AlP (P63mc), on the lattice of AlAs by PBEsol → Hill-averaged shear modulus GH 42.90 GPa, isotropic Young's modulus in the Voigt–Reuss–Hill (VRH) scheme 100.9 GPa, elastic modulus C11 114.2 GPa, elastic modulus C12 25.91 GPa, elastic modulus C13 15.28 GPa
seifertite (SiO2) (Pbcn, orthorhombic) by r2SCAN → Hill-averaged shear modulus GH 238.0 GPa, isotropic Young's modulus in the Voigt–Reuss–Hill (VRH) scheme 575.7 GPa, isotropic Poisson ratio (VRH) 0.209, longitudinal sound velocity vl (polycrystalline) 12.21 km s⁻¹, polycrystalline shear wave velocity 7.404 km s⁻¹ [experimental value: SiO2 (amorphous): Poisson's ratio 0.17 (glass), transverse speed of sound 3.76 km/s; SiO2 (amorphous, fused quartz): longitudinal speed of sound 5.96 km/s; SiO2 (amorphous, fused silica): Young's modulus 69 GPa (fiber); SiO2 (amorphous, silica glass): shear modulus 31.2 GPa]
orthorhombic ZrGeO4 (Pmn2_1, orthorhombic) by MACE-MPA-0+D3(BJ) (machine-learned potential) → Hill-averaged shear modulus GH 90.54 GPa, isotropic Young's modulus in the Voigt–Reuss–Hill (VRH) scheme 236.1 GPa, isotropic Poisson ratio (VRH) 0.304, longitudinal sound velocity vl (polycrystalline) 7.596 km s⁻¹, polycrystalline shear wave velocity 4.032 km s⁻¹, elastic-constant Debye temperature TD 597.4 K
orthorhombic CoNiF4 (Cmmm, orthorhombic) by PET-OMat-S (machine-learned potential) → Hill-averaged shear modulus GH 40.31 GPa, isotropic Young's modulus in the Voigt–Reuss–Hill (VRH) scheme 107.2 GPa, isotropic Poisson ratio (VRH) 0.329, longitudinal sound velocity vl (polycrystalline) 5.907 km s⁻¹, polycrystalline shear wave velocity 2.980 km s⁻¹, elastic-constant Debye temperature TD 436.9 K
zinc blende InAs (F-43m, cubic) by r2SCAN → Hill-averaged shear modulus GH 28.79 GPa, isotropic Young's modulus in the Voigt–Reuss–Hill (VRH) scheme 74.01 GPa, energy difference ΔE with respect to the wurtzite phase -8.37 meV atom⁻¹ [experimental value: shear modulus 28 GPa, Young's modulus 76 GPa (polycrystal)]
RuCo3Si8 (C2/m) by MACE-MPA-0 (machine-learned potential) → Hill-averaged shear modulus GH 36.62 GPa, isotropic Young's modulus in the Voigt–Reuss–Hill (VRH) scheme 102.7 GPa, isotropic Poisson ratio (VRH) 0.402, longitudinal sound velocity vl (polycrystalline) 6.586 km s⁻¹, polycrystalline shear wave velocity 2.664 km s⁻¹, elastic-constant Debye temperature TD 377.4 K
orthorhombic FePd3 (Pmmm, orthorhombic) by EAM (force field) → Hill-averaged shear modulus GH 55.49 GPa, isotropic Young's modulus in the Voigt–Reuss–Hill (VRH) scheme 152.0 GPa, isotropic Poisson ratio (VRH) 0.370, longitudinal sound velocity vl (polycrystalline) 4.917 km s⁻¹, polycrystalline shear wave velocity 2.234 km s⁻¹, elastic-constant Debye temperature TD 311.1 K
Hf3ZrN4 (C2/m) by MACE-MPA-0 (machine-learned potential) → Hill-averaged shear modulus GH 129.4 GPa, isotropic Young's modulus in the Voigt–Reuss–Hill (VRH) scheme 335.0 GPa, isotropic Poisson ratio (VRH) 0.294, longitudinal sound velocity vl (polycrystalline) 6.079 km s⁻¹, polycrystalline shear wave velocity 3.283 km s⁻¹, elastic-constant Debye temperature TD 479.1 K